Simulation summary

[HSE06 (partly with r2SCAN force constants) + T-matrix and Boltzmann transport] 4H-SiC (P6₃mc), substitutional iron on the silicon site, 4H, hexagonal silicon site, +1 charge state with 1 unpaired electron, defect density 1e20 cm⁻³, electron-phonon scattering neglected, isotropic average (remark: the same calculation in r2SCAN missed its lab check on dopants that give free carriers; the defect's scattering is probably a little low; leaves out scattering by the defect's spin or reorientation; from a small supercell, whose images affect the defect strongly): lattice thermal conductivity suppression (1 − κ_L/κ_L,0) at 300 K = 51 %, increase in thermal resistivity at 300 K = 2.2 m K/kW